{"compound": "α-cristobalite SiO2", "space_group": "P43212", "system": "(001) surface, 8.8 Å film", "expt.": "SiO2 (amorphous): electron affinity = 0.9 eV (298 K)", "method": "hybrid DFT (HSE06)", "conduction band minimum below the vacuum level [eV]": 4.02}